{"formula": "ordered Cd0.6Hg0.4S0.2Te0.8", "sg": "R3m, #160", "xc": "HSE06 hybrid DFT", "volume [Å³/atom]": 33.3}
{"formula": "Zr2WVC4", "case": "(11-20) slab, approximately 8 Å thick, with Hf on the outermost Zr sites", "xc": "HSE06 hybrid DFT", "computed band gap [eV]": 0.00}
{"formula": "HgGa4As4S(11-20)", "sg": "R3m, #160", "case": "d_slab = 8.0 Å", "xc": "AM05", "electron affinity [eV]": 3.69}
{"formula": "PbBrI", "sg": "P-62m, #189", "xc": "GGA-PBEsol", "hole mass (harmonic mean over directions) [m_e]": 0.661, "shear modulus (Hill average) [GPa]": 7.51, "Young's modulus (Hill average) [GPa]": 21.18, "elastic constant C11 [GPa]": 45.81, "elastic constant C12 [GPa]": 42.35, "elastic constant C13 [GPa]": 32.91}
{"formula": "Au5Sb3", "sg": "Pmm2, #25", "case": "neutral vacant Sb site (site 1 of 3), supercell of 32 atoms, under gold-rich conditions", "xc": "GGA-PBEsol", "remark": "doubtful: a reported test of magnetic order or of stability may not show what is said of it", "defect formation energy [eV]": 0.33}
{"formula": "La3Pd3Ge", "case": "(010) slab, approximately 9 Å thick, indexed in the ordered unit cell, with Lu on the outermost La sites", "xc": "GGA-PBEsol", "computed band gap [eV]": 0.00}
{"formula": "ScI3", "case": "Y dopant on a Sc site in a sheet, substituted fraction x = 1/8", "xc": "N12-SX", "electron affinity [eV]": 3.47}
{"formula": "Hf3Zr2Ge3", "sg": "P6_3/mcm, #193", "xc": "rev-vdW-DF2", "density of states within about 0.4 eV of the Fermi level [states/eV per atom]": 0.510}